Q: What does r2SCAN+rVV10//rev-vdW-DF2 give for the reaction CH3C(CH2)NC(CH3)NC(CH2)CH3* → CH3C(CH2)NC(CH3)NC(CH2)CH2* + H* on Ni-terminated δ-Ni2Si(100) (axes b < a < c) (remark: not checked against measurements)?
A: The reaction energy with each species adsorbed separately is 0.25 eV.

Task: estimate the ωB97M-V//r2SCAN+rVV10 result for the reaction O-[C3H9Si]* + Ru(EtCp)2 → O-Ru(EtCp)* + [C3H9Si]EtCp (Ru(EtCp)2 = bis(ethylcyclopentadienyl)ruthenium) at a full inhibitor layer of (dimethylamino)trimethylsilane (bound by SiMe3(NMe2) + H* → SiC3H9* + C2H7N; 2.5 per nm²), less one molecule per cell, on hydroxylated SiO₂(101) in the α-cristobalite phase with 4.9 single (Q³) silanol sites per nm² (1.63 nm² surface unit cell) (remark: not checked against measurements; the separated products may be too high).
Answer: ΔEr for non-interacting reactants going to non-interacting products 3.50 eV

Task: estimate the r2SCAN+rVV10 result for the reaction EtI → C2H4I* + H* (by C-H scission; EtI = iodoethane) on pristine Cu(111) (0.88 nm² surface unit cell) (remark: not checked against measurements).
Answer: E(adsorbed products) − E(separated reactants), with the surface annealed -0.34 eV

Task: estimate the r2SCAN+rVV10 result for the reaction BH2* → BH* + H* (decomposition of an adsorbed fragment; the group's H moves to a surface Si atom that is three or more bonds from its site, and its B atom bonds to a surface Ge atom that is bonded to its site) at the two atoms of one dimer (Ge-BH2 and Ge-H) on Si(001) 2×1 surface without co-adsorbates (surface cell area 2.36 nm²) (remark: not checked against measurements; the surface rearranged as it relaxed).
Answer: ΔE to the best-site product found -1.00 eV